{"compound": "RbLaTl2Br6", "space_group": "R3", "system": "Se substituting for Br (2-fold site), 8.33% Se", "method": "PBEsol", "net spin moment of the cell [μB]": 1, "largest spin moment on one atom [μB]": 0.261}
{"compound": "scheelite-type scandium vanadate", "space_group": "No. 88", "system": "Ti replacing vanadium (Ti_V), sublattice concentration 1/8", "method": "LDA", "remark": "doubtful: the moment doesn't fit the electron count, so bands are partly filled on this k-mesh", "net spin moment of the cell [μB]": 0.518, "largest spin moment on one atom [μB]": 0.054}